Mg2Rh5AlB2 (P4/mbm, #127) | DFT-PBEsol | bulk modulus 198 GPa
TaWC (P-3m1, #164) | PET-OMat-S (machine-learned potential) | bulk modulus 266 GPa
SrSn5Te6 (C2/m) | DFT-PBEsol | bulk modulus 44 GPa
Ni2CuIn (I4/mmm, #139) | SevenNet-0 (machine-learned potential) | bulk modulus 155 GPa
Bi2Sb2S3Se3 (Pmc21, #26) | SevenNet-0+D3(BJ) (machine-learned potential) | bulk modulus 32 GPa
ScGeTe (P4/nmm, #129) | PET-OMat-S (machine-learned potential) | bulk modulus 64 GPa
Ca2Cu3Ga (P63/mmc, #194) | PET-MAD-S 1.6 (machine-learned potential) | bulk modulus 62 GPa
FeRu3Zn12 (Amm2, #38) | PET-OMat-S (machine-learned potential) | bulk modulus 130 GPa
Ta2Nb5Co6 (R-3m, #166) | MACE-MPA-0 (machine-learned potential) | bulk modulus 207 GPa
Pd2Ni3 (Pm, #6) | MACE-MPA-0 (machine-learned potential) | bulk modulus 181 GPa
Y6SiSe3S2 (C2/m, #12) | PET-MAD-S 1.6 (machine-learned potential) | bulk modulus 75 GPa
Cs2ScAgF6 (Fm-3m, #225) | DFT-PBEsol | bulk modulus 49 GPa
Mg6Sn5Bi (Immm) | DFT-PBEsol | bulk modulus 49 GPa
Eu2CoRu3Si4 (C222, #21) | SevenNet-l3i5 (machine-learned potential) | bulk modulus 115 GPa
Ti3S4Te2 (C2/m, #12) | r²SCAN+D3(BJ) | bulk modulus 29 GPa
MoPt5 (P-62m, #189) | PET-OMat-S (machine-learned potential) | bulk modulus 252 GPa
Ta2Pt2SiGe (Pm, #6) | DFT-PBEsol | bulk modulus 211 GPa
Ni8In3AuZn4 (Immm, #71) | PET-OMat-S (machine-learned potential) | bulk modulus 135 GPa
MoPt6Ni5 (Immm, #71) | EAM (force field) | bulk modulus 209 GPa
SrAl2S4 (I422, #97) | DFT-r2SCAN | bulk modulus 40 GPa
BeZn2CdSeTe3 (Cm, #8) | PET-OMAD-S (machine-learned potential) | bulk modulus 50 GPa
Ga4AlBAs4Sb2 (Cm, #8) | DFT-HSE06 | bulk modulus 72 GPa
GaVO4 (Pnc2, #30) | SevenNet-0+D3(BJ) (machine-learned potential) | bulk modulus 168 GPa
Co6Pd2Ni (C2/m, #12) | PET-OMat-S (machine-learned potential) | bulk modulus 163 GPa